DFT results

compound & case & theory & remark & G$_{rel}$ of the 1st TS (Si–F formation with 2-fold H transfer, 25 °C, separated reactants as reference) [kJ/mol] & Gibbs free energy ΔG at 25 °C of the second transition state, involving cleavage of the Si–O bond and 2 hydrogen transfers, referenced to infinitely separated reactants [kJ/mol] \\
\hline
HF-induced Si–O scission in the SiH(SiH$_3$)$_2$-OH cluster model of silicon under aqueous conditions & 3 additional explicit water molecules, 1 M etchant, associative mechanism & LC-ωPBE-D3(BJ)/SMD//B3LYP-D4 & this method missed its lab check; in ωB97M-V/SMD it lies below a neighboring minimum, so is no barrier from that side & 55.5 & 59.1 \\